DFT (r2SCAN) run on Ca3PuN4 (space group C2/m) finished: m*_DOS (electrons) = 5.4 mₑ, NC (300 K) = 3.1e+20 per cm³, separation between the lowest conduction band and the next one of the same spin = 0.00 eV, energy separation to the opposite-spin conduction band minimum = 0.29 eV, mh = 1.5 mₑ, mdh* = 3.3 mₑ
DFT (r2SCAN) run on LaZn3Ge2 (space group C2/m) finished: interband imaginary permittivity ε″ at 0.5 eV = 69, interband imaginary permittivity ε″ at 0.75 eV = 54, interband imaginary permittivity ε″ at 1 eV = 43, interband imaginary permittivity ε″ at 1.25 eV = 31, interband imaginary permittivity ε″ at 1.5 eV = 26, interband imaginary permittivity ε″ at 2 eV = 24